According to r²SCAN+U+rVV10, Ca₅Mg₄V₆O₂₄ in I4₁22 has a bulk modulus of 106 GPa.

At the r2SCAN meta-GGA level, ScNiGa₅ (112) in P4/mmm (no spin) shows a work function of 4.46 eV.

At the r2SCAN meta-GGA level, Nb₆AsSeS₆ in P-6 shows a net magnetic moment of 0.00 μB per atom.

According to r²SCAN+rVV10, thallium indium diselenide (TlInSe₂) in R-3m has a density of 7.40 g/cm³, an energy above competing phases of 17 meV/atom and a cohesive energy of 3.24 eV/atom. Measurements on TlInSe2 (tetragonal, I4/mcm) find a density of 7.18 g/cm³ (single crystal, 293 K).

According to HSE06 hybrid DFT, tin monotelluride (SnTe) in R3m has a calculated band gap of 0.34 eV. Measurements on SnTe (Fm-3m) find a band gap of 0.18 eV.

At the r2SCAN meta-GGA level, CaLaPt₄ in F-43m shows a net magnetic moment of 0.00 μB per atom.

According to HSE06 hybrid DFT, ZrSnN2 in P2/m has a net magnetic moment of 0.00 μB per atom.

According to r²SCAN+U, CuBe₃AlO₅ in P6₃mc has an energy above competing phases of 7 meV/atom.

According to r2SCAN meta-GGA, the (001) surface of TiAu in P4/nmm (slab: large) has an adsorption energy of F by r2SCAN of 0.19 eV.

According to r2SCAN meta-GGA, Zr₂Re₇N₁₄ in Ama2 has a bulk modulus of 232 GPa.

According to r²SCAN+rVV10, Sn₂O₂Br in I4/mmm has a net magnetic moment of 0.00 μB per atom.

At the r²SCAN+U level, Ba₂₄Co₇O₃₆(NO₄) in P-4m2 shows a density of 5.90 g/cm³ and an energy above competing phases of 4 meV/atom.

At the r²SCAN+rVV10 level, CsW₃Te₃ (11-20) in P6₃/m shows a work function of 3.44 eV.

At the r2SCAN meta-GGA level, Ir₂Pt₂Cu in R-3m shows a formation energy of -0.06 eV per atom.

According to DFT (PBEsol), the (103) surface of Pd2RhTe2Se in Pnma has a work function of 4.86 eV.

According to r²SCAN+rVV10, OsC₂O₂IBr in Cc has a density of 5.21 g/cm³, an energy above competing phases of 44 meV/atom and a cohesive energy of 5.23 eV/atom.